DFT results

## Nb2PtNiSi2 (space group P2_1/m)
SevenNet-l3i5 (machine-learned potential) results
softest optical mode frequency at q = 0 (negative if unstable): 74.09 cm^-1

## B1 YN
PET-OMat-S (machine-learned potential) results
remark: without LO-TO splitting
highest Γ-point phonon frequency: 168 cm^-1

## TaNbCN (space group P3m1), (10-10) plane strained biaxially by -2.4%
PET-MAD-S 1.6 (machine-learned potential) results
average volume per atom: 13.4 A^3/atom

## ordered Mg0.25Zn0.75S (space group P3m1)
DFT-PBEsol results
a: 3.833 Å
c-axis lattice parameter: 12.59 Å
density ρ: 3.614 g/cm3
mean distance to the closest neighbouring atom: 2.333 Å

## fluorite-type CoSi2 (space group Fm-3m), (001) plane strained biaxially by +1%
PW91 results
N(E) within ~0.2 eV of EF: 0.360 states/eV per atom
mean Fermi speed: 7.228 10⁵ m/s
strain energy: 1.730 meV atom⁻¹
average in-plane stress (σxx + σyy)/2 (tensile > 0): 2.071 GPa

## CaSc2Ge2 (space group P4mm)
PET-OMAD-S (machine-learned potential) results
shear modulus (VRH average): 10.11 GPa
isotropic Young's modulus in the Voigt–Reuss–Hill (VRH) scheme: 27.85 GPa
single-crystal elastic constant C11: 82.98 GPa
single-crystal elastic constant C12: 3.18 GPa
single-crystal elastic constant C13: 31.29 GPa
single-crystal elastic constant C33: 45.10 GPa

## Li2PdAl (space group F-43m)
WC results
density of states at the Fermi level: 0.377 states/eV per atom
mean Fermi speed: 8.363 10⁵ m/s

## MnB2O4F (space group P3_2)
PBE+U results
computed gap between occupied and unoccupied bands at the sampled k-points (may overestimate the band gap, reported as 0 below 0.1 eV): 0.90 eV